Calculated properties

r2SCAN predicts that CrFe₆Al₅ (Cmmm, orthorhombic) has a Cr 3d PDOS at EF (states/eV/Cr atom) of 0.88, a Fe 3d PDOS at EF (states/eV/Fe atom) of 0.72 and an Al 3p PDOS at EF (states/eV/Al atom) of 0.12.
r2SCAN gives CoRhPt6 (P4/mmm) an unscreened Drude plasma energy of 6.11 eV, a smallest principal Drude plasma energy ħω_p of 5.67 eV, a Q_LSP (−ε′/ε″) at 633 nm of 0.65, a percentage of solar radiation absorbed by an opaque slab of 25 %, a visible light transmittance of a 10 nm film of 15 % and a bandwidth of hyperbolic dispersion of 0.00 eV.
r2SCAN gives Ti₅Mn₄Ag (P4/mmm, tetragonal) an enthalpy of formation of -0.10 eV atom⁻¹.
r2SCAN+U predicts that CoPdRh2O6 (Cmmm) has an unscreened Drude plasma energy of 1.70 eV, a smallest principal Drude plasma energy ħω_p of 1.26 eV, a lowest plasmon energy of 9.57 eV, a percentage of solar radiation absorbed by an opaque slab of 69 %, a visible light transmittance of a 10 nm film of 59 % and a bandwidth of hyperbolic dispersion of 0.00 eV.
r2SCAN gives Rb₂SnH₄ (P2₁/m, monoclinic) a cell volume per atom of 22.7 Å³/atom.
r2SCAN gives CaPt2Si (P6222) (remark: metallic, and in good metals electrons carry most of the heat) a bulk-to-shear modulus ratio of 3.55, a vl of 4.29 km/s, a shear sound velocity of 1.94 km/s, an average speed of sound of 2.19 km/s, a TD of 243 K and a κ_min of 0.63 W/m-K.
r2SCAN shifted to the HSE06 gap gives AgMgInF6 (P42nm) a long-wavelength refractive index of 1.50, an ε∞ of 2.25, a 589 nm refractive index of 1.51, a static electronic birefringence of 0.022, a birefringence at 589 nm of 0.023 and a νd of 58.
r2SCAN+rVV10 gives CrMoSe₂S₂ (P-6m2, hexagonal) an incompressibility of 48 GPa.